Calculated properties

BaPbTi2O6 [Cm] by WC -> computed band-gap energy 2.33 eV